Al1 Bi2 O6 Sc1 [P4/mmm], under 8 GPa pressure
functional: r²SCAN
volume per atom: 11.5 Å^3/atom